First-principles data

At the r²SCAN level, Ca2AgGa2 (P4/mbm) shows a width of the hyperbolic region of 0.00 eV and a mean imaginary part of the interband dielectric function from 800 to 2500 nm of 44. According to r²SCAN, Ti5VPd4 (P4/mmm) has a width of the hyperbolic region of 0.00 eV and a mean imaginary part of the interband dielectric function from 800 to 2500 nm of 51. According to r2SCAN+rVV10, BaSrAuAl (R3m) has a width of the hyperbolic region of 0.00 eV and a mean imaginary part of the interband dielectric function from 800 to 2500 nm of 33. According to r²SCAN, Sr2Cu5Ge3 (Ibam) has a width of the hyperbolic region of 0.00 eV and a mean imaginary part of the interband dielectric function from 800 to 2500 nm of 42. At the r²SCAN level, Sr2Ni3RhSb4 (P-4m2) shows a width of the hyperbolic region of 0.00 eV and a mean imaginary part of the interband dielectric function from 800 to 2500 nm of 30. At the r²SCAN level, PtO(PO4) (C2/c) shows a width of the hyperbolic region of 0.26 eV and a mean imaginary part of the interband dielectric function from 800 to 2500 nm of 5.7. At the r²SCAN level, CaPtZn (P-62m) shows a width of the hyperbolic region of 0.00 eV and a mean imaginary part of the interband dielectric function from 800 to 2500 nm of 35. According to r²SCAN, MgNi5Al4 (P4/mmm) has a width of the hyperbolic region of 0.00 eV and a mean imaginary part of the interband dielectric function from 800 to 2500 nm of 14.